Computed values

Within r2SCAN+rVV10, interstitial Ru (Ru_i) in tetragonal Al2SbAs (space group P-4m2) (atomically ordered alloy) is found to have a Bader charge of the Ru atom (defect charge +2) of -0.39 e, a Bader charge of the Ru atom (defect charge +1) of -0.57 e and a Bader charge of the Ru atom (defect charge 0) of -0.68 e.